First-principles data

We ran optB86b-vdW on the (11-20) surface of InBiSe2 in R3m (4.2 Å film) and found that its EA is 3.4 eV.

When ordered In$_{2}$S$_{1.5}$Se$_{1.5}$ in C2, #5 is calculated with DFT-PBEsol, the density of states within about 0.4 eV of the Fermi energy is 0.280 states/eV per atom.

We ran RS-DDH on Ba$_{2}$Mg$_{4}$Te$_{5}$S in C2, #5 and found that its calculated VBM–CBM gap is 1.8 eV.

When K$_{3}$F$_{2}$Br(010) in Immm, #71 (13.1 Å thick film) is calculated with HSE12, the calculated VBM–CBM gap is 5.2 eV.

When ZrTeS$_{4}$ in P2/m, #10 is calculated with optB86b-vdW (remark: doubtful), the CBM effective mass is 0.30 m_0.

When a neutral $\mathrm{V_{Zr}}$ center (site 4 of 4) in ScZr$_{4}$Ni$_{5}$Sn$_{5}$ in R3m, #160 (45-atom supercell) is calculated with r²SCAN+rVV10, the density of states within about 0.4 eV of the Fermi energy is 0.548 states/eV per atom.

When a neutral $\mathrm{Ge_{Si}}$ center in ordered Sn$_{0.5}$Ge$_{0.25}$Si$_{0.25}$ in P6$_{3}$mc, #186 (32-atom supercell) is calculated with DFT (LDA), the density of states within about 0.4 eV of the Fermi energy is 0.232 states/eV per atom.

We ran HSE06+D3(BJ) on a neutral $\mathrm{V_{S}}$ center (site 2 of 5) in HfSn$_{3}$S$_{5}$Se$_{3}$ in Pm, #6 (36-atom supercell) (remark: doubtful: the k-mesh, or the interpolation on it, may be too coarse) and found that its calculated largest energy gap near the Fermi level is 0.948 eV.

We ran DFT-PBEsol on a (001)-oriented slab of SrIrIn$_{2}$ (around 8 Å in thickness) and found that its unit-cell edge length a is 4.311 Å, its lattice parameter b is 10.87 Å, its mean nearest-neighbor separation is 2.791 Å and its thickness excluding van der Waals radii is 6.962 Å.

When a $\mathrm{In_{Al}}$ center in ScW$_{2}$Al$_{4}$ in I4/mmm, #139 (site fraction 1/16) is calculated with DFT-PBEsol, the density of states within about 0.4 eV of the Fermi energy is 0.471 states/eV per atom.

We ran hybrid DFT (HSE06) on MoCo$_{2}$(001) in Cmcm, #63 (10.2 Å thick film) and found that its net magnetization is 1.0 μB per atom.

We ran mBEEF on Al2TeSSe in Cc and found that its harmonic mean of the directional hole effective masses is 0.751 m_0 and its formation energy referenced to the I41md phases of Al$_{2}$S$_{2}$Se and Al$_{2}$Te$_{2}$Se is 4.647 meV atom⁻¹.

When a $\mathrm{Cu_{Cr}}$ center in InCrBF$_{6}$ in P1, #1 (site fraction 1/4) is calculated with RS-DDH (remark: doubtful), the calculated largest energy gap near the Fermi level is 2.639 eV.

We ran HISS on K$_{2}$NaNbSe$_{4}$(100) in I$\bar{4}$2m, #121 (12.0 Å thick film) and found that its calculated VBM–CBM gap is 2.8 eV.

When InSbSe in Pm, #6 is calculated with r²SCAN+rVV10, the harmonic mean of the directional hole effective masses is 0.864 m_0.

When the (110) surface of Cs2Pd3S4 in Fmmm (5.4 Å film) is calculated with hybrid DFT (HSE06) (remark: doubtful: it includes the strain energy of another functional's geometry), the surface energy γ is 0.6 J m⁻².

We ran AM05 on a (0001)-oriented slab of Pd$_{3}$Cu (approx. thickness 9 Å, Au instead of the outermost Cu) and found that its electron work function is 5.4 eV.

We ran DFT (LDA) on P substituting for Te in rock-salt GaTe in Fm-3m (1 in 16) and found that its density of states within about 0.4 eV of the Fermi energy is 0.353 states/eV per atom.

When Bi$_{2}$Te$_{2}$O in C2/m, #12 is calculated with SCAN+rVV10, the calculated VBM–CBM gap is 0.4 eV.

When the (110) surface of BeCd2O3 in Cmc21 (10.0 Å film) is calculated with DFT-PBEsol, the EA is 5.1 eV.

When a $\mathrm{Se_{Te}}$ center in Cu$_{2}$NiZnTe$_{4}$ in I$\bar{4}$2m, #121 (site fraction 1/16) is calculated with DFT (r2SCAN), the substitution energy is -0.3 eV.

We ran DFT-PBEsol on a (001) film of TiMoAl4 (about 12 Å thick ({001} on the underlying tetragonal axes)) and found that its unit-cell edge length a is 3.781 Å, its lattice parameter b is 3.989 Å, its mean nearest-neighbor separation is 2.658 Å and its thickness excluding van der Waals radii is 10.32 Å.

When WNi$_{3}$Zn$_{2}$ in P4/mmm, #123 is calculated with DFT-PBEsol, the density of states within about 0.2 eV of the Fermi energy is 0.558 states/eV per atom.

When Pb$_{7}$S$_{3}$Se$_{4}$ in Cm, #8 is calculated with DFT (r2SCAN), the calculated largest energy gap near the Fermi level is 0.649 eV and the calculated E$_{LUMO}$ − E$_{HOMO}$ is 0.649 eV.

We ran optPBE-vdW on ScHfP$_{2}$(10$\bar{1}$0) in R$\bar{3}$m, #166 (10.6 Å thick film) and found that its density of states within about 0.2 eV of the Fermi energy is 0.524 states/eV per atom.

When ZrAgZn$_{2}$ in Cmcm, #63 is calculated with PET-OMAD-S (machine-learned potential), the average volume per atom is 17 Å^3/atom.

When a $\mathrm{In_{Sn}}$ center (site 2 of 4) in TaSn$_{4}$S$_{6}$Se$_{4}$ in P3m1, #156 (site fraction 1/12) is calculated with rVV10, the density of states within about 0.4 eV of the Fermi energy is 0.440 states/eV per atom.

When a $\mathrm{Na_{Si}}$ center in Ni$_{2}$SiO$_{4}$ spinel (site fraction 1/8) is calculated with PBEsol+DMFT, the largest paramagnetic-state d-shell local moment at long times is 1.881 μB and the maximum instantaneous local moment of a d shell is 1.913 μB.

We ran DFT (r2SCAN) on MoPd$_{6}$Zn in P4/mmm, #123 and found that its unit-cell edge length a is 3.887 Å and its c-axis lattice parameter is 7.775 Å.

When Ti$_{4}$In(010) in Immm, #71 (7.8 Å thick film) is calculated with hybrid DFT (HSE06) (remark: doubtful: it includes the strain energy of another functional's geometry), the surface energy γ is 2.0 J m⁻².

We ran hybrid DFT (HSE06) on MnRuNiGa(110) in F$\bar{4}$3m, #216 (4.1 Å thick film) and found that its density of states within about 0.2 eV of the Fermi energy is 0.333 states/eV per atom and its maximum local spin moment is 4.211 μB.

We ran DFT (r2SCAN) on a neutral $\mathrm{Co_{Al}}$ center (next to 6 Al, 4 Ni and 4 Ru) in Ru$_{3}$CoNi$_{2}$Al$_{6}$ in Amm2, #38 (24 atoms per supercell, pure elements as reference) and found that its E$_{f}$ is 1.9 eV.